DFT results

Ti2Rh3Sn (P-3m1, no. 164) | r²SCAN | interband ε2 (3 eV) 23 | interband ε2 (5 eV) 11
SrLaRh2Al4 (Amm2, no. 38) | r²SCAN | interband ε2 (3 eV) 11 | interband ε2 (5 eV) 5.5